{"compound": "a single Cu adatom on one layer of pseudomorphic Rh on Cu(111)", "method": "transition-state theory on PBEsol", "remark": "not checked against measurements; the added element's arrangement is assumed; only a scale, as the barrier is under 3 kT", "rate per path of hopping in the easiest direction (25 °C) [s⁻¹]": 1.1e+11, "rate per path of hopping in the easiest direction (100 °C) [s⁻¹]": 1.9e+11, "rate per path of hopping in the easiest direction (250 °C) [s⁻¹]": 3.8e+11, "rate per path of hopping in the easiest direction (400 °C) [s⁻¹]": 5.5e+11}